With GGA-PBEsol, we obtain for the band of the Si-H stretch of SiH bonded to Ge and two Si (one mode per cell) beside the reacting site before the step PH3(g) → PH2* + H* (at two bonded surface atoms (bare Ge and bare Ge)) on H-terminated Si(110) (apart from the reaction site) (1.3 nm² cell) a mean length of the stretching bonds of 1.513 Å.

Calculations on substitutional Nb on the Hf site neighboring substitutional Lu on the Hf site in baddeleyite-type hafnium oxide (charge -1, spin 1/2, about C1 symmetry, nucleus: Nb with 7 O at 2.00 to 2.27 Å, part of the defect and with the most spin) with PBEsol on HSE06 geometries (remark: transition-metal guests' couplings missed their lab check; much of the isotropic part may be the PAW potential's error; the PAW potential put a test molecule's isotropic part far off; the orbital term is left out, and may be large) yield an isotropic ⁹³Nb hyperfine coupling a of -138 MHz.

Calculations on an O atom (bonded to 1 In and 2 Ga at 1.82 to 2.14 Å) in amorphous In-Ga-Zn oxide (In:Ga:Zn = 1:2:1) (defect-free, quenched sample 8) with HSE06 on r²SCAN geometries (remark: such values missed their lab check; a learned potential made the glass) yield a quadrupole coupling C_Q of ¹⁷O of 4.69 MHz.

With rev-vdW-DF2, we obtain for the band of the Si-O stretch of OH bonded to Si (mixed with the bend of OH bonded to Si; motion of the slab's own bonds; one mode per cell) at the reacting site before the step O-Hf(OMe)3* → O-HfH(OMe)2* + H2C=O (earlier: Hf(OMe)4 monomer binds at O-H and loses OMe as MeOH) on Q³ α-cristobalite SiO₂(101) surface (4.9 SiOH nm⁻²) (1.6 nm² cell) (remark: such values missed their lab check in r2SCAN+rVV10) a harmonic wavenumber of 975 cm-1.

Calculations on an ordered monolayer of the carboxylic acid C5H10O2 (R-COOH → RCOO* + H*, R = butyl, H* on a surface anion) on clean GaN(10-10) surface (4.06 molecules per nm², 2 per cell) with rev-vdW-DF2 (remark: this kind of calculation missed its lab check; such tilts were far too large) yield a mean tilt of the tails from the surface normal of 48 degrees.

With harmonic transition-state theory on rev-vdW-DF2, we obtain for Ni(tmeda)Cl₂* + Al(CH₃)₃* → Ni(tmeda)Cl* + Al(CH₃)₃Cl* on NiAl(100) (Al-terminated) (tmeda: tetramethylethylenediamine) (remark: this method missed its lab check on barriers; a bond is so stretched that an adsorbate may be little more than its pieces; the barrier may be far too high, as the path may not begin at the reactant's lowest pose; only an estimate, as no saddle converged) a log10 of the backward rate constant in s⁻¹ (300 °C, per site at unit coverages) of 10.2.

Calculations on Cl diffusing along the (11-22)[1-100] STGB of hcp Ru with RPBE (remark: the same calculation in r2SCAN missed its lab check) yield an energy of the substitutional Cl above the most stable state of Cl there of 0.00 eV, an energy of the pair of substitutional Cl and a vacancy on Ru sites above the most stable state of Cl there of 0.96 eV and an energy of the Cl interstitial or interstitialcy above the most stable state of Cl there of 1.54 eV.

Calculations on MoI4 adsorbed on Si-terminated tetragonal MoSi2(112) precovered with 8.1 Cl per nm² (1.24 nm² cell) with optB88-vdW//rev-vdW-DF2 (remark: the layer has a lower arrangement that the search missed; may include a further rebuilding of the surface; a rough estimate, and no saddle; the path's top lies elsewhere) yield an energy to press the molecule through the layer, relative to the gas of 0.66 eV.

With HISS, we obtain for a native C interstitial neighboring substitutional Cl on the C site in 4H-silicon carbide (on the hexagonal site of C, net spin 1 μB at charge 0 and 0 μB at charge -1) (remark: it has rearranged away from the named sites; such values missed their lab check) a vertical photoionization energy (electron release from charge -1) of 0.87 eV and a vertical emission energy if radiative (hole capture at charge -1) of 2.81 eV.

Calculations on Br trapped at a vacancy of Co in CoAl (Pm-3m) with r²SCAN (remark: not checked against measurements; run without spin, though r2SCAN would give the crystal moments; the small cell strains the interstitial, raising its energy) yield a log10 of the vacancies per host atom needed to trap half of the Br (100 °C) of -72.9, a log10 of the vacancies per host atom needed to trap half of the Br (400 °C) of -40.4 and a log10 of the vacancies per host atom needed to trap half of the Br (800 °C) of -25.4.

Calculations on the reaction Ga-O + H2 → Ga-H + H-O of one molecule with one Ga-O bond in Ga₂O₃ (amorphous) (at one 1.78 Å bond picked for a low transition state and for a low product, with the attacked Ga bonded to 4 O, and the leaving O to 2 Ga at an angle of 140° to the bond) with rev-vdW-DF2 on r²SCAN+rVV10 geometries (remark: not checked against measurements; a learned potential made the glass; the search is unsure in glasses with a metal) yield an energy of the molecule beside the bond before it reacts (relative to the free gas and the empty glass) of 0.36 eV.

With HSE, we obtain for substitutional Zr on the Al site neighboring substitutional S on the N site in 2H-aluminum nitride (charge -1, spin 1/2, about C1 symmetry, nucleus: Al with 4 N at 1.82 to 1.91 Å, 3.12 Å from the atom with the most spin) (remark: the ground state is unsure) a quadrupole coupling eQVzz/h of ²⁷Al of -5.49 MHz, a field-gradient asymmetry η of 0.49, a net spin on the atom (in its Voronoi cell) of 0.004 electrons, a net s spin on the atom (in its PAW sphere) of 0.001 electrons, a net p spin on the atom (in its PAW sphere) of 0.001 electrons and a net d spin on the atom (in its PAW sphere) of 0.001 electrons.

Calculations on an O atom (bonded to 3 Zr at 2.02 to 2.52 Å; 4.4 Å into the amorphous ZrO2 from the electrode's outer plane) in a stack of amorphous ZrO2 between Pt(111) electrodes with LAK ΔSCF on r²SCAN geometries (remark: atoms' shifts narrowly missed their lab check; one small model of the interface; the oxide's binding energies are probably too high) yield a core-level O 1s binding energy (from the Fermi level, calibrated to one measured line) of 528.81 eV.

Calculations on an O vacancy (charge +1; the missing O was bonded to 3 Ga; nearest metals Ga at 1.6 Å, Ga at 2.1 Å, Ga at 2.2 Å, Ga at 3.1 Å and Zn at 3.3 Å) in amorphous Ga-Zn oxide (Ga:Zn = 2:1) with HSE06 on r²SCAN geometries (remark: not checked against measurements; a learned potential made the glass; this form is never the stable one in HSE06) yield a standard deviation of the whole ESR pattern from In, Ga and H hyperfine splittings of 89.3 mT, a standard deviation of the whole ESR pattern from In, Ga and H hyperfine splittings (without the nucleus that adds most) of 11.1 mT and a participation ratio of the spin (as a share of a cell of about 170 atoms) of 0.032.

With HSE, we obtain for a F interstitial neighboring substitutional Nb on the Zr site in monoclinic zirconia (P2₁/c, No. 14) (charge -1, spin 1/2, about C1 symmetry, nucleus: Nb with 7 O at 1.97 to 2.39 Å, part of the defect and with the most spin) (remark: transition-metal guests' couplings missed their lab check; the orbital term is left out, and may be large) an axial ⁹³Nb hyperfine coupling b (A∥ = a + 2b) of -98.9 MHz.

Calculations on the reaction Ir(CH2CHCH2)(CO)3* → Ir(CH2CHCH2)(CO)2* + CO* on Ir(211) precovered with 7.7 O per nm² (1.82 nm² cell) with harmonic transition-state theory on optB88-vdW//rev-vdW-DF2 (remark: the same calculation in rev-vdW-DF2 missed its lab check on clean surfaces' barriers; an adsorbed state may be short-lived; it may split as it lands; may be too fast, as any rise to the separated fragments isn't counted) yield a log10 of the forward rate constant in s⁻¹ (200 °C) of 11.9, a log10 of the forward rate constant in s⁻¹ (300 °C) of 12.1 and a log10 of the forward rate constant in s⁻¹ (400 °C) of 12.2.